EtSH adsorbed on amorphous SiO2 with 2.1 OSiMe3 and 2.1 OH per nm², coverage 0.69 per nm², intact by r2SCAN+rVV10 (remark: distant slab atoms move, so it may depend on the cell's size; one small patch, and a learned potential made the glass; the surface is metastable, as it has a lower form) => shortest hydrogen bond donated by surface O-H groups, H···S distance 2.19 Å, largest change in sulfur-carbon bond length on adsorption 0.012 Å
pyridine adsorbed on β-Si3N4(0001) with 6.0 OH and 6.0 NH per nm², molecularly adsorbed at 0.67 per nm² by r2SCAN+rVV10 (remark: the surface is metastable, as it has a lower form) => shortest hydrogen bond donated by surface O-H groups, H···N distance 1.61 Å